DFT results

VAg₂PO₆ in C2/m, No. 12 was studied in HSE06+BSE, where its binding energy of the lowest direct exciton equals 0.856 eV and its energy of the lowest bright exciton equals 2.777 eV.